We ran r2SCAN on monoclinic ordered KSn<sub>0.75</sub>Si<sub>2.25</sub>P<sub>3</sub> [Pm] (remark: doubtful: it includes the strain energy of another functional's geometry) and found that its ΔE<sub>mix</sub> vs. Pnma KSn<sub>3</sub>P<sub>3</sub> and Pnma KSi<sub>3</sub>P<sub>3</sub> is 28.84 meV/atom.